Computed values

## H interstitial in amorphous In-Ga-Zn-O (In:Ga:Zn = 1:1:4), sample #5 (156 atoms), Fermi level at the CBM, relative to ½H<sub>2</sub>
HISS results
remark: a learned potential made the glass; the activation energy is too high, to judge by measurements
lowest formation energy plus long-range migration barrier (charge +1): 0.77 eV

## interstitial hydrogen in amorphous indium tin oxide (In:Sn = 9:1), sample #6 (153 atoms), Fermi level at the CBM, relative to ½H<sub>2</sub>
r²SCAN results
remark: a learned potential made the glass; the activation energy is too high, to judge by measurements on In-Ga-Zn oxides
lowest formation energy plus long-range migration barrier (charge +1): -0.57 eV

## interstitial hydrogen in amorphous tin zinc oxide (Sn:Zn = 1:1), sample #3 (155 atoms), Fermi level at the CBM, relative to ½H<sub>2</sub>
HSE06 results
remark: a learned potential made the glass; the activation energy is too high, to judge by measurements on In-Ga-Zn oxides
lowest formation energy plus long-range migration barrier (charge +1): 0.01 eV

## interstitial H in amorphous Ga-Zn oxide (Ga:Zn = 1:2), 156-atom sample no. 6, Fermi level at the conduction band minimum, against ½H2
r²SCAN results
remark: a learned potential made the glass; the activation energy is too high, to judge by measurements
lowest formation energy plus long-range migration barrier (charge +1): 0.31 eV

## a-InGaZnO<sub>4</sub> with interstitial H, sample #8 (168 atoms), Fermi level at the CBM, relative to ½H<sub>2</sub>
r²SCAN results
remark: a learned potential made the glass; the activation energy is too high, to judge by measurements; corrected for the glass's own relaxation
lowest formation energy plus long-range migration barrier (charge +1): 0.03 eV